In the lab, unstrained CuBr (zinc blende, F-43m) shows an electron mass of 0.21 m_e. Within r2SCAN meta-GGA, γ-copper(I) bromide [F-43m] (+1% biaxial strain in the (111) plane) is found to have an electron effective mass of 0.19 m₀.
Within SevenNet-0 (machine-learned potential), ScAlN2 [R-3m] is found to have a stiffness matrix element C44 of 114.8 GPa.
Within Stillinger-Weber (force field), HgZnSTe [R3m] (at 4 GPa) is found to have a lowest optical phonon frequency at Γ (imaginary shown as negative) of 60.15 1/cm.
ordered WSe₁.₇₅Te₀.₂₅ [P3m1] was studied in GFN1-xTB (tight binding), where its calculated lowest direct band-gap energy E_dir equals 1.568 eV.